First-principles data

Lu2WO6 (P2/c) by r2SCAN meta-GGA → electron density-of-states effective mass 6.3 m₀, effective density of states at the conduction band edge at 300 K 4e+20 cm^-3, energy difference between the first and second conduction bands 0.00 eV, hole effective mass mh* 7.0 m₀, hole density-of-states effective mass 8.8 m₀, Nv at 300 K 6.6e+20 cm^-3
monoclinic Ce1 Cl1 F3 (C2/m, #12) by r2SCAN meta-GGA → electron density-of-states effective mass 31 m₀, effective density of states at the conduction band edge at 300 K 4.4e+21 cm^-3, energy difference between the first and second conduction bands 0.00 eV, hole effective mass mh* 2.6 m₀, hole density-of-states effective mass 5.3 m₀, Nv at 300 K 3e+20 cm^-3
orthorhombic Cs1 Tl1 (Fddd, #70) by r2SCAN meta-GGA → electron density-of-states effective mass 0.80 m₀, effective density of states at the conduction band edge at 300 K 1.8e+19 cm^-3, energy difference between the first and second conduction bands 0.00 eV, hole effective mass mh* 1.4 m₀, hole density-of-states effective mass 2.5 m₀, Nv at 300 K 9.9e+19 cm^-3
tetragonal Na6 O5 Zr1 (I4mm, #107) by r2SCAN meta-GGA → electron density-of-states effective mass 0.47 m₀, effective density of states at the conduction band edge at 300 K 8.2e+18 cm^-3, energy difference between the first and second conduction bands 2.56 eV, hole effective mass mh* 4.0 m₀, hole density-of-states effective mass 3.9 m₀, Nv at 300 K 1.9e+20 cm^-3
Rb2HfS3 (Cmcm) by r2SCAN+rVV10 → electron density-of-states effective mass 1.3 m₀, effective density of states at the conduction band edge at 300 K 3.8e+19 cm^-3, energy difference between the first and second conduction bands 0.97 eV, hole effective mass mh* 0.79 m₀, hole density-of-states effective mass 1.7 m₀, Nv at 300 K 5.8e+19 cm^-3
orthorhombic Cu3 Nb1 Se2 Te2 (Cmm2, #35) by r2SCAN+rVV10 → electron density-of-states effective mass 1.4 m₀, effective density of states at the conduction band edge at 300 K 4.2e+19 cm^-3, energy difference between the first and second conduction bands 0.45 eV, hole effective mass mh* 0.51 m₀, hole density-of-states effective mass 0.52 m₀, Nv at 300 K 9.4e+18 cm^-3
54R-ZnS (R3m) by r2SCAN meta-GGA → electron density-of-states effective mass 0.20 m₀, effective density of states at the conduction band edge at 300 K 2.3e+18 cm^-3, energy difference between the first and second conduction bands 0.00 eV, hole effective mass mh* 1.3 m₀, hole density-of-states effective mass 1.9 m₀, Nv at 300 K 6.6e+19 cm^-3; vs lab value: ZnS (phase not stated): hole mass = 0.59 m_e
trigonal Na1 Np1 O6 Os1 (P-31c, #163) by r2SCAN meta-GGA → electron density-of-states effective mass 16 m₀, effective density of states at the conduction band edge at 300 K 1.6e+21 cm^-3, energy separation to the next conduction band of the same spin 0.06 eV, hole effective mass mh* 2.7 m₀, hole density-of-states effective mass 6.0 m₀, Nv at 300 K 3.7e+20 cm^-3
C26H32N4O8Zn (P-1) by r2SCAN+rVV10 → electron density-of-states effective mass 5.5 m₀, effective density of states at the conduction band edge at 300 K 3.3e+20 cm^-3, energy difference between the first and second conduction bands 0.12 eV, hole effective mass mh* 21 m₀, hole density-of-states effective mass 12 m₀, Nv at 300 K 1.1e+21 cm^-3
orthorhombic CsZnCmS3 (Cmcm, #63) by r2SCAN+rVV10 → electron density-of-states effective mass 1.8 m₀, effective density of states at the conduction band edge at 300 K 6.2e+19 cm^-3, energy separation to the next conduction band of the same spin 0.00 eV, hole effective mass mh* 1.9 m₀, hole density-of-states effective mass 4.6 m₀, Nv at 300 K 2.4e+20 cm^-3
monoclinic As1 Ba1 O6 V1 (P2_1/c, #14) by r2SCAN meta-GGA → electron density-of-states effective mass 13 m₀, effective density of states at the conduction band edge at 300 K 1.2e+21 cm^-3, energy difference between the first and second conduction bands 0.00 eV, hole effective mass mh* 3.6 m₀, hole density-of-states effective mass 7.4 m₀, Nv at 300 K 5.1e+20 cm^-3
TlBrO4 (Pnma) by r2SCAN meta-GGA → electron density-of-states effective mass 2.4 m₀, effective density of states at the conduction band edge at 300 K 9.4e+19 cm^-3, energy difference between the first and second conduction bands 0.00 eV, hole effective mass mh* 1.7 m₀, hole density-of-states effective mass 3.0 m₀, Nv at 300 K 1.3e+20 cm^-3
tetragonal O6 Pa1 Pu1 (I4/m, #87) by r2SCAN meta-GGA → electron density-of-states effective mass 14 m₀, effective density of states at the conduction band edge at 300 K 1.4e+21 cm^-3, energy separation to the next conduction band of the same spin 0.01 eV, hole effective mass mh* 0.94 m₀, hole density-of-states effective mass 1.2 m₀, Nv at 300 K 3.2e+19 cm^-3
Al2S3 (I41/amd) by r2SCAN meta-GGA → electron density-of-states effective mass 0.42 m₀, effective density of states at the conduction band edge at 300 K 6.9e+18 cm^-3, energy difference between the first and second conduction bands 0.06 eV, hole effective mass mh* 1.2 m₀, hole density-of-states effective mass 4.3 m₀, Nv at 300 K 2.2e+20 cm^-3
triclinic C14H10O5 (P-1, #2) by r2SCAN+rVV10 → electron density-of-states effective mass 4.3 m₀, effective density of states at the conduction band edge at 300 K 2.2e+20 cm^-3, energy difference between the first and second conduction bands 0.06 eV, hole effective mass mh* 6.0 m₀, hole density-of-states effective mass 7.8 m₀, Nv at 300 K 5.4e+20 cm^-3
tetragonal Be2 Ho2 O7 Si1 (P-42_1m, #113) by r2SCAN meta-GGA → electron density-of-states effective mass 0.60 m₀, effective density of states at the conduction band edge at 300 K 1.2e+19 cm^-3, energy difference between the first and second conduction bands 0.65 eV, hole effective mass mh* 6.6 m₀, hole density-of-states effective mass 11 m₀, Nv at 300 K 8.7e+20 cm^-3
C26H24CoN10O4S4 (P-1) by r2SCAN+rVV10 → electron density-of-states effective mass 7.6 m₀, effective density of states at the conduction band edge at 300 K 5.3e+20 cm^-3, energy separation to the next conduction band of the same spin 0.06 eV, energy of the opposite-spin conduction band minimum above the CBM 0.00 eV, hole effective mass mh* 13 m₀, hole density-of-states effective mass 4.6 m₀
K3Tb2SbTe6 (C2/m) by r2SCAN+rVV10 → electron density-of-states effective mass 3.0 m₀, effective density of states at the conduction band edge at 300 K 1.3e+20 cm^-3, energy difference between the first and second conduction bands 0.04 eV, hole effective mass mh* 1.3 m₀, hole density-of-states effective mass 4.9 m₀, Nv at 300 K 2.7e+20 cm^-3
NaUBr6 (C2) by r2SCAN+U → electron density-of-states effective mass 19 m₀, effective density of states at the conduction band edge at 300 K 2.1e+21 cm^-3, energy separation to the next conduction band of the same spin 0.00 eV, hole effective mass mh* 3.2 m₀, hole density-of-states effective mass 4.1 m₀, Nv at 300 K 2.1e+20 cm^-3
Na2CuAlF7 (Imma) by r2SCAN meta-GGA → electron density-of-states effective mass 7.3 m₀, effective density of states at the conduction band edge at 300 K 4.9e+20 cm^-3, energy separation to the next conduction band of the same spin 0.00 eV, hole effective mass mh* 5.0 m₀, hole density-of-states effective mass 7.3 m₀, Nv at 300 K 5e+20 cm^-3
triclinic C12H10CuN2O8 (P-1, #2) by r2SCAN+rVV10 → electron density-of-states effective mass 22 m₀, effective density of states at the conduction band edge at 300 K 2.5e+21 cm^-3, energy separation to the next conduction band of the same spin 0.59 eV, hole effective mass mh* 5.8 m₀, hole density-of-states effective mass 5.2 m₀, Nv at 300 K 2.9e+20 cm^-3
hexagonal LaCmCl6 (P-6, #174) by r2SCAN+rVV10 → electron density-of-states effective mass 42 m₀, effective density of states at the conduction band edge at 300 K 6.9e+21 cm^-3, energy separation to the next conduction band of the same spin 0.00 eV, hole effective mass mh* 4.2 m₀, hole density-of-states effective mass 7.6 m₀, Nv at 300 K 5.2e+20 cm^-3
rhombohedral Ga1 O7 Rb1 Se2 (R-3m, #166) by r2SCAN meta-GGA → electron density-of-states effective mass 0.72 m₀, effective density of states at the conduction band edge at 300 K 1.5e+19 cm^-3, energy difference between the first and second conduction bands 0.15 eV, hole effective mass mh* 2.6 m₀, hole density-of-states effective mass 4.0 m₀, Nv at 300 K 2e+20 cm^-3
Na3Ba3AsP2 (P-62m) by r2SCAN+rVV10 → electron density-of-states effective mass 0.42 m₀, effective density of states at the conduction band edge at 300 K 6.8e+18 cm^-3, energy difference between the first and second conduction bands 0.40 eV, hole effective mass mh* 0.44 m₀, hole density-of-states effective mass 0.54 m₀, Nv at 300 K 9.9e+18 cm^-3
trigonal Cd1 I1 O6 Rh1 (P-31c, #163) by r2SCAN meta-GGA → electron density-of-states effective mass 0.55 m₀, effective density of states at the conduction band edge at 300 K 1e+19 cm^-3, energy difference between the first and second conduction bands 1.15 eV, hole effective mass mh* 4.5 m₀, hole density-of-states effective mass 16 m₀, Nv at 300 K 1.6e+21 cm^-3
ZnFe3(P2O7)2 (P21/c) by r2SCAN+U → electron density-of-states effective mass 0.41 m₀, effective density of states at the conduction band edge at 300 K 6.7e+18 cm^-3, energy separation to the next conduction band of the same spin 0.12 eV, energy of the opposite-spin conduction band minimum above the CBM 0.05 eV, hole density-of-states effective mass 19 m₀, Nv at 300 K 2.1e+21 cm^-3
Dy2S3 (Pnma) by r2SCAN meta-GGA → electron density-of-states effective mass 0.38 m₀, effective density of states at the conduction band edge at 300 K 5.8e+18 cm^-3, energy difference between the first and second conduction bands 0.64 eV, hole effective mass mh* 0.85 m₀, hole density-of-states effective mass 2.0 m₀, Nv at 300 K 7.1e+19 cm^-3
rhombohedral I6 Mn1 Na2 Sn1 (R3, #146) by r2SCAN+U+rVV10 → electron density-of-states effective mass 2.9 m₀, effective density of states at the conduction band edge at 300 K 1.3e+20 cm^-3, energy separation to the next conduction band of the same spin 0.22 eV, hole effective mass mh* 2.3 m₀, hole density-of-states effective mass 2.4 m₀, Nv at 300 K 9.3e+19 cm^-3
trigonal Cl6 Ni1 Rb1 Rh1 (P312, #149) by r2SCAN+U+rVV10 → electron density-of-states effective mass 13 m₀, effective density of states at the conduction band edge at 300 K 1.2e+21 cm^-3, energy separation to the next conduction band of the same spin 0.01 eV, energy of the opposite-spin conduction band minimum above the CBM 0.02 eV, hole effective mass mh* 10 m₀, hole density-of-states effective mass 12 m₀
NbOICl2 (C2) by r2SCAN+rVV10 → electron density-of-states effective mass 7.8 m₀, effective density of states at the conduction band edge at 300 K 5.4e+20 cm^-3, energy difference between the first and second conduction bands 0.04 eV, hole effective mass mh* 3.0 m₀, hole density-of-states effective mass 3.6 m₀, Nv at 300 K 1.7e+20 cm^-3
tetragonal La1 Li1 O1 S1 (P4/nmm, #129) by r2SCAN meta-GGA → electron density-of-states effective mass 0.84 m₀, effective density of states at the conduction band edge at 300 K 1.9e+19 cm^-3, energy difference between the first and second conduction bands 0.08 eV, hole effective mass mh* 1.4 m₀, hole density-of-states effective mass 2.6 m₀, Nv at 300 K 1.1e+20 cm^-3
YTaON2 (Pnma) by r2SCAN meta-GGA → electron density-of-states effective mass 0.73 m₀, effective density of states at the conduction band edge at 300 K 1.6e+19 cm^-3, energy difference between the first and second conduction bands 0.00 eV, hole effective mass mh* 0.40 m₀, hole density-of-states effective mass 1.2 m₀, Nv at 300 K 3.4e+19 cm^-3